Within DFT-PBEsol, a (110) slab of Pd-Ni-In compound Pd₄NiIn₅ [P4/mmm, #123] (film thickness 9.0 Å) is found to have a surface energy γ of 0.96 J m⁻². A (110) slab of Co-Ga-Al compound Co₅Ga₄Al [P4/mmm, #123] (film thickness 4.0 Å) was studied in DFT (r2SCAN) (remark: doubtful: it includes the strain energy of another functional's geometry), where its surface energy γ equals 1.66 J m⁻².